First-principles data

r²SCAN gives AgScMo2O8 [P-3m1] (remark: without LO-TO splitting) a top optical phonon of 976 cm-1.

r2SCAN+rVV10 predicts that TlGa2VSe6 [P1] (remark: without LO-TO splitting) has a top optical phonon of 386 cm-1.

LDA gives RbBO₂ [Fd3̄m, no. 227] (remark: without LO-TO splitting) a top optical phonon of 1024 cm-1.

r²SCAN gives WO₃ [P6₃/m, no. 176] (remark: without LO-TO splitting) a top optical phonon of 1052 cm-1.